Formula & Case & Method & Remark & ΔE$_{TS}$ relative to the clean surface (gas-phase reference for both) [eV] \\
\hline
reaction Rh(CH$_2$CHCH$_2$)$_3$* + O* → Rh(CH$_2$CHCH$_2$)$_2$* + CH$_2$CHCH$_2$O* on Rh(111) precovered with 10.2 O per nm² & cell cross-section 1.57 nm^2 & RPBE//rev-vdW-DF2 & only an estimate, as no saddle converged; the clean surface's cell may differ in width; the clean surface's value is doubtful; it binds differently on the clean surface & 2.00 \\
reaction CO* → C* + O* on Al-terminated θ-CuAl2(001) precovered with 10.9 O per nm² & cell cross-section 1.46 nm^2 & optB88-vdW//rev-vdW-DF2 & the same calculation in rev-vdW-DF2 missed its lab check on clean surfaces' barriers; the layer has a lower arrangement that the search missed; the saddle has no imaginary mode on a rigid slab; the surface itself rearranges; the layer rearranges into a higher form than its reference, and a lower one may exist; may include a further rebuilding of the surface; the saddle is mainly another motion than the bond's breaking & -0.06 \\
Si-precovered Ir(111) (16.5 × 10¹⁴ Si cm⁻²): H$_2$* → 2 H* & cell cross-section 1.03 nm^2 & r2SCAN+rVV10//rev-vdW-DF2 & the same calculation in rev-vdW-DF2 missed its lab check on clean surfaces' barriers; the layer has a lower arrangement that the search missed; the layer is metastable; the clean surface's value is doubtful; it binds differently on the clean surface & 0.75 \\
reaction Ru(tmm)(CO)3* + O* → Ru(tmm)(CO)2* + CO2* on Ru(0001) precovered with 5.0 O per nm² & 1.59 nm² cell, tmm: trimethylenemethane & r2SCAN+rVV10//rev-vdW-DF2 & the same calculation in rev-vdW-DF2 missed its lab check on clean surfaces' barriers; the clean surface's cell may differ in width; the clean surface's value is doubtful & 1.34 \\
reaction Al(CH3)3* → Al(CH3)2* + CH3* on Al/Ni-terminated NiAl(110) precovered with 7.5 Cl per nm² & cell cross-section 0.94 nm^2 & r2SCAN+rVV10//rev-vdW-DF2 & the same calculation in rev-vdW-DF2 missed its lab check on clean surfaces' barriers; it binds differently on the clean surface & 0.87 \\
reaction ScBr* → Sc* + Br* on Al/Sc-terminated Al3Sc(111) precovered with 12.1 N per nm² & cell cross-section 1.16 nm^2 & rev-vdW-DF2 & this method missed its lab check on clean surfaces' barriers; the layer has a lower arrangement that the search missed; the barrier may be too high, as the path starts above the reactants' lowest state; the saddle has no imaginary mode on a rigid slab; the surface itself rearranges; the layer rearranges into a higher form than its reference, and a lower one may exist; may include a further rebuilding of the surface & -2.59 \\
the reaction TiI4* → TiI3* + I* on Si-terminated C54-TiSi2(111) precovered with 8.8 Si per nm² & 1.36 nm² cell & RPBE//rev-vdW-DF2 & the clean surface's value is doubtful & 0.49 \\
splitting of surface-bound SiH$_2$Cl$_2$ into surface-bound SiH$_2$Cl and Cl on the Ni/Si-terminated (111) face of NiSi already carrying 2.6 adsorbed silicon atoms per square nanometer & cell cross-section 1.16 nm^2 & optB88-vdW//rev-vdW-DF2 & the same calculation in rev-vdW-DF2 missed its lab check on clean surfaces' barriers; the clean surface's value is doubtful & 0.60 \\
the reaction Si2H6* → SiH3SiH2* + H* on Si-terminated tetragonal MoSi2(112) precovered with 19.4 Mo per nm² & 1.24 nm² cell & rev-vdW-DF2 & this method missed its lab check on clean surfaces' barriers; the surface itself rearranges; the layer rearranges into a lower form than its reference; only an estimate, as no saddle converged; it binds differently on the clean surface & -3.28 \\
SiH$_4$(a) → SiH$_3$(a) + H(a) on the Mo(110) surface with a preadsorbed fluorine density of 10.7 atoms/nm² & cell cross-section 1.12 nm^2 & optB88-vdW//rev-vdW-DF2 & the same calculation in rev-vdW-DF2 missed its lab check on clean surfaces' barriers; the layer has a lower arrangement that the search missed; the layer rearranges into a higher form than its reference, and a lower one may exist; the clean surface's value is doubtful; the top lies below the separated reactants or products & 1.04 \\
splitting of surface-bound CH$_2$CHCH$_2$ into surface-bound CH$_2$CHCH and H on the Co/Si-terminated (100) face of CoSi already carrying 13.7 adsorbed silicon atoms per square nanometer & cell cross-section 1.17 nm^2 & optB88-vdW//rev-vdW-DF2 & the same calculation in rev-vdW-DF2 missed its lab check on clean surfaces' barriers; the barrier may be far too high, as the path may not begin at the reactant's lowest pose & 0.49 \\